First-principles data

Compound	Case	Theory	Remark	Zr 3d5/2 chemical shift referenced to the substrate's own Zr 3d5/2 line [eV]	Initial-state contribution to the substrate-referenced zirconium 3d5/2 binding-energy shift [eV]	Core-hole screening contribution to the Zr 3d5/2 BE shift relative to the substrate signal [eV]
hydroxylated monoclinic ZrO2(-111), with 4.5 bridging OH per nm²	surface Zr atom (bonded to 6 O, and to Cl of the adsorbate; 1.5 Å below the adsorbate-free surface's top heavy atom) beside reacted SOCl2 (split into OS (on O and Zr), HCl (with H from the slab, on Zr) and Cl (on Zr)), coverage 0.75 per nm²	r2SCAN ΔSCF on r2SCAN+rVV10 geometries	its lab check passed, but had no case like this; other products may be lower; less sure for a transition metal in a compound	0.15	0.09	0.06